With DFT-PBEsol, we obtain for a (10-10) slab of RhAuO2 [P63/mmc] (5.3 Å thick film) a VBM depth below vacuum of 5.12 eV.
Calculations on a (100) slab of GaInNa2Se4 [I-4] (6.7 Å thick film) with optB88-vdW yield a VBM depth below vacuum of 5.47 eV.
Calculations on a two-dimensional (2D) nanosheet of MoSSe with DFT (LDA) (remark: doubtful) yield a VBM depth below vacuum of 6.23 eV.
With HISS, we obtain for a (11-20) slab of Zn2SrF6 [P-31m] (5.3 Å thick film) a VBM depth below vacuum of 10.34 eV.
Calculations on the (010) surface of Ba2AlSiP [P21/m] (17.3 Å film) with r2SCAN+D3(BJ) yield a VBM depth below vacuum of 2.95 eV.
Calculations on a (100) slab of CsSbF4 [C2] (15.1 Å thick film) with HSE03 yield a VBM depth below vacuum of 7.43 eV.
With HSE06+D3, we obtain for a two-dimensional (2D) nanosheet of Hf2S3Se [P21/m] (3-layer stack) a VBM depth below vacuum of 6.60 eV.
With DFT (LDA), we obtain for a (100) slab of SrSeO3 [P21/m] (16.9 Å thick film) a VBM depth below vacuum of 5.43 eV.
Calculations on the (100) surface of MgCd2Hg2S5 [Imm2] (8.2 Å film) with DFT (r2SCAN) yield a VBM depth below vacuum of 6.04 eV.
With hybrid DFT (HSE06), we obtain for the (110) surface of CaC4O4 [I41/amd] (7.3 Å film) a VBM depth below vacuum of 7.99 eV.
Calculations on a (001) slab of CrBaO4 [Cmcm] (15.9 Å thick film) with DFT-PBEsol yield a VBM depth below vacuum of 6.92 eV.
With DFT-PBEsol, we obtain for a (11-20) slab of Ga4InP4As [R3m] (7.9 Å thick film) a VBM depth below vacuum of 5.26 eV.
With HISS, we obtain for the point defect Se_{Br} in a sheet of CaOBr (site fraction 1/8) (remark: doubtful) a VBM depth below vacuum of 7.81 eV.
Calculations on a two-dimensional (2D) nanosheet of Sc2Se3 [P-3m1] (2-layer stack) with r2SCAN+D3(BJ) yield a VBM depth below vacuum of 6.65 eV.
Calculations on the neutral point defect V_{O} (next to 3 Pt) in a sheet of Pt3MnO8 (periodic cell with 36 atoms) with DFT-PBEsol (remark: not the ground state) yield a VBM depth below vacuum of 6.99 eV.
With hybrid DFT (HSE06), we obtain for the (010) surface of Ba2Zn2PAsO [Cm] (4.0 Å film) a VBM depth below vacuum of 3.58 eV.